Compound & Space group & System & Method & Remark & Result \\
\hline
the reaction Ti(CH3)2Cp2(g) + SiH4(g) → TiSi(s) + 16/7 CpH(g) + 2 H2(g) + 4/7 CH4(g) & - & - & optB88-vdW//rev-vdW-DF2 & this method missed its lab check, putting depositions too far uphill & electronic reaction energy 0.79 eV; reaction free energy with each gas at 1 bar (200 °C) -1.14 eV; reaction free energy with each gas at 1 bar (300 °C) -1.51 eV; reaction free energy with each gas at 1 bar (400 °C) -1.87 eV \\
w-AlN & - & complex formed by a zinc dopant on an aluminum site and a missing aluminum atom, overall spin moment 3 μB when the defect charge is -1, 2 μB when it is -2 & HISS & the spin is unsure; the pair isn't bound at some charges; the carrier changes its orbital on the way; such barriers missed their lab check, and real ones can be far lower & Marcus capture barrier (hole capture at charge -2) 1.12 eV \\
initially bare Mo(110), then modified (added N: 4.8 per nm²) & - & recoil ejection of Mo from the surface, kick along the outward normal to the Mo atom, which has 10 Mo-Mo and 2 Mo-N bonds to the surface and lies 0.94 Å below the highest atom, 0.84 nm² cell at 0 K, one trajectory after a recoil of 10.45 eV & r2SCAN molecular dynamics & - & rise of the Mo (at 109.38 fs) 3.54 Å; rise of the Mo (at 140.26 fs) 4.02 Å; rise of the Mo (at 182.36 fs) 4.50 Å; rise of the Mo (at 241.31 fs) 5.01 Å \\
4H-SiC & - & complex formed by a fluorine dopant on a carbon site and a germanium dopant on a silicon site, charge-state-specific ground-state geometry & HSE06 & not checked against measurements & transition level above the valence band top at a hydrostatic volume change of -1.5% (+1/0) 2.914 eV; transition level above the valence band top at a hydrostatic volume change of +1.5% (+1/0) 2.836 eV; transition level above the valence band top at -2% biaxial strain in the (001) plane (+1/0) 2.743 eV; transition level above the valence band top at +2% biaxial strain in the (001) plane (+1/0) 2.826 eV; transition level above the valence band top at -1% strain under uniaxial stress along [100] in the most favourable orientation (+1/0) 2.802 eV; transition level above the valence band top at +1% strain under uniaxial stress along [100] in the most favourable orientation (+1/0) 2.850 eV \\
monoclinic HfO$_{2}$ & No. 14 & palladium dopant on a hafnium site, charge +2, spin 1, about C1 symmetry, nucleus: O with 1 Pd at 2.10 Å and 3 Hf at 2.20 to 2.46 Å, 3.14 Å from the atom with the most spin & DD-PBE0 on HSE06 geometries & - & isotropic ¹⁷O hyperfine coupling a -6.33 MHz; axial ¹⁷O hyperfine coupling b (A∥ = a + 2b) -4.82 MHz; quadrupole coupling eQVzz/h of ¹⁷O -5.44 MHz; net spin on the atom (in its Voronoi cell) 0.057 electrons \\
[Ru(C$_{6}$H$_{18}$N$_{4}$)(H$_{2}$O)$_{2}$]³⁺(aq) & - & octahedral, doublet, ligand bound by 4 amine N; ligand, in any protonation state: triethylenetetramine & B3LYP-D4/C-PCM with no outer waters & - & highest harmonic wavenumber 3802 cm-1 \\
bare β-Si3N4(10-10) & - & O atom (bonded to 2 H, and to Si of the surface) of intact adsorbed H2O, coverage 0.76 per nm² & HSE06 ΔSCF on r2SCAN+rVV10 geometries & not checked against measurements; less sure, as electrons probably drifted into a level that the hole pulls down & core-level O 1s binding-energy shift (relative to O bonded to 2 H in gaseous H2O) 3.16 eV \\
Si(100)-(2×1) with two F atoms per dimer, one at each end & - & C atom (in C2H5; bonded to 3 H and C) of reacted AlEt3 (split into C4H10AlF (with F from the slab, on F) and C2H5 (on Si)), 0.85 nm⁻² coverage & HSE06 ΔSCF on r2SCAN+rVV10 geometries & its lab check passed, but had no case like this; other products may be lower & core-level C 1s binding energy (from the vacuum level of the adsorbate-free surface, calibrated to one measured line) 290.40 eV \\
wurtzite GaN & P63mc & Cd on Ga's site next to interstitial H, charge 0 & r²SCAN & such values missed their lab check, which had only other elements & initial-state Ga 2p binding-energy shift from the perfect crystal (mean over 3 atoms 2.2 Å from the defect's centre) 0.32 eV; initial-state Ga 2p binding-energy shift from the perfect crystal (mean over 3 atoms 4.0 Å from the defect's centre) 0.13 eV \\
CH$_{3}$CH$_{2}$OH on C$_{2}$H$_{5}$-precovered Ru(0001) (4.9 C$_{2}$H$_{5}$/nm²) & - & surface cell area 1.02 nm² & rev-vdW-DF2 & the layer has a lower arrangement that the search missed; the search may have missed a lower arrangement of the layer & shortest bond from adsorbate O to surface Ru 2.34 Å; longest C-H bond length within the adsorbate 1.11 Å; C-C bond length within the adsorbate 1.51 Å; C-O bond length within the adsorbate 1.45 Å; O-H bond length within the adsorbate 0.99 Å \\
Al(CH$_{3}$)Cl* dissociation to Al(CH$_{3}$)* + Cl* at the (100) surface of rhodium & - & - & rev-vdW-DF2 & this method missed its lab check; the path may rise further; only an estimate, as no saddle converged & activation barrier from the adsorbed reactant 0.38 eV \\
a-InGaZnO (In:Ga:Zn = 2:3:1) & - & Zn atom (bonded to 5 O; 3.60 Å from the defect) at an O vacancy holding one H (charge +1; as H on metal; the missing O was bonded to 1 In and 2 Ga; nearest metals Ga at 1.6 Å, In at 2.5 Å, Ga at 2.8 Å, Ga at 2.8 Å and In at 3.2 Å) & HSE06 on r2SCAN geometries & such values missed their lab check; a learned potential made the glass; includes a lasting rearrangement of the glass & quadrupole coupling C_Q of ⁶⁷Zn -23.1 MHz \\